Calculated properties

When the dissociation of adsorbed CH3CHCH2 into adsorbed CH2CHCH2 and H on O-precovered Ir(211) (3.7 O atoms per nm²) (1.09 nm² cell) is calculated with RPBE//rev-vdW-DF2 (remark: the barrier may be too high, as the path starts above the reactants' lowest state; any barrier to entering the layer is left out), the saddle-point energy with respect to the gaseous reactant is 0.24 eV.